Within r²SCAN+rVV10, K2Se(110) on top of KAgO(101), coincidence cell 2 is found to have an interface separation energy of 0.351 J/m^2, a minimum atom–atom distance between film and substrate of 2.63 Å and an interface dipole of 1.15 eV.